Calculated properties

Crystal & Space group & Case & Functional & Lowest q = 0 optical phonon frequency ν_opt (minus sign if imaginary) [1/cm] \\
\hline
wurtzite indium nitride & No. 186 & uniaxial [0001] strain of -1% & AM05 & 85.49 \\
ZnHg2Te3 & No. 5 & - & PET-OMat-S (machine-learned potential) & 23.67 \\